First-principles data

crystal & symmetry & case & functional & theoretical smallest direct gap [eV] \\
\hline
InAuCl4 & C2/m, No. 12 & at 0.5 gigapascals & hybrid DFT (HSE06) & 2.315 \\
gallium(II) selenide & - & two-dimensional (2D) nanosheet, ε_biax = +0.75% in plane & PBEsol+D3 & 2.109 \\